Cd7Se6Te (R3m)
functional: r2SCAN
formation energy: -0.73 eV/atom

CaMg₂P₂ (P3̄m1)
functional: PBEsol
formation energy: -0.98 eV/atom

SrYAgS2Se (Cmcm)
functional: PET-OMAD-S (machine-learned potential)
formation energy: -1.61 eV/atom

As₂SSe₂ (C2/m)
functional: r²SCAN+D3(BJ)
formation energy: -0.14 eV/atom

Hf₂IrSi₂ (Immm)
functional: PBEsol
formation energy: -0.99 eV/atom

MoCu₂ (P6/mmm)
functional: BEEF-vdW
formation energy: 0.28 eV/atom

AuGaSe2 (C2)
functional: PBEsol
formation energy: -0.28 eV/atom

Na2CuSbS4 (I-42m)
functional: HSE06
formation energy: -0.63 eV/atom

Hg2SnGeAs3P (P1)
functional: r2SCAN
formation energy: -0.02 eV/atom

Sn₃TeS₂Se₃ (P3m1)
functional: rVV10
formation energy: -0.30 eV/atom

Ti₆ZnGa (Pm3̄)
functional: PBEsol
formation energy: -0.26 eV/atom

In₂Al₂PSb₃ (R3m)
functional: r²SCAN+rVV10
remark: doubtful: it includes the strain energy of another functional's geometry
formation energy: -0.24 eV/atom

NiPtBr6 (R-3)
functional: LAK
remark: not the ground state; doubtful: it includes the strain energy of another functional's geometry
formation energy: -0.63 eV/atom

ordered HgAs₀.₂₅P₁.₇₅ (P1)
functional: HSE06
formation energy: -0.03 eV/atom

Li₂ZnBr₄ (lithium tetrabromozincate) (I4̄)
functional: LDA
formation energy: -1.50 eV/atom

Hf2ZrCN2 (P3m1)
functional: rev-vdW-DF2
formation energy: -1.80 eV/atom

RbLi2Bi (Pmmn)
functional: WC
formation energy: -0.54 eV/atom

Ni4MnCu3 (Fmm2)
functional: r²SCAN+rVV10
remark: doubtful: it includes the strain energy of another functional's geometry
formation energy: -0.02 eV/atom

ordered Cs₁.₅Rb₀.₅Se (P4̄m2)
functional: PBEsol
formation energy: -1.09 eV/atom

Hf2N2Te (P63/mmc)
functional: PBEsol
formation energy: -1.58 eV/atom

Na5BiF8 (C2/m)
functional: WC
formation energy: -2.70 eV/atom

BaGa₂ (Fd3̄m)
functional: MS-PBEl
formation energy: -0.40 eV/atom

Rb₂HgSiSe₄ (I4̄2m)
functional: r²SCAN+SOC
formation energy: -0.91 eV/atom

NbHfCN (R3m)
functional: PBEsol
formation energy: -1.22 eV/atom